Simulation summary

With TASK, we obtain for the oxygen-vacancy–nitrogen complex near the interface of amorphous-HfO2-capped monolayer MoS2 (distance from interface 1 into the amorphous HfO2: 1.1 Å) (remark: one site in one model; one charge is only metastable; the defect moves or rebonds away from this site; the same calculation in HSE06 missed its lab check) a defect level (+3/+2) above the valence band edge of monolayer MoS2 of -0.06 eV. With TASK, we obtain for V_O near the interface of amorphous SiO2 deposited on monolayer MoS2 (d = 3.5 Å from interface 2 into a-SiO2, local coordination 2 × Si) (remark: one site in one model; one charge is only metastable; includes a wider rearrangement of the stack; not converged with the cell's size; the same calculation in HSE06 missed its lab check) a defect level (+1/0) above the valence band edge of monolayer MoS2 of -0.20 eV. With HISS, we obtain for the sulfur-vacancy–hydrogen complex near the interface of amorphous-Al2O3-capped monolayer MoS2 (distance to interface 1 = 1.5 Å, in 1L-MoS2) (remark: one site in one model; one charge is only metastable; the same calculation in HSE06 missed its lab check) a defect level (-1/-2) above the valence band edge of monolayer MoS2 of 2.54 eV.